Q: What does r2SCAN give for Co2Ca2BSi in #71 ((100) plane strained biaxially by -2%) (remark: doubtful)?
A: The total energy per atom referenced to zero strain is 6.801 meV atom⁻¹.

Task: estimate the MACE-MPA-0+D3(BJ) (machine-learned potential) result for NdHI2 in #194 ([11-20], [0001] shear strain component = +2.25%).
Answer: total energy per atom referenced to zero strain 0.327 meV atom⁻¹ and shear stress σ_s 0.166 GPa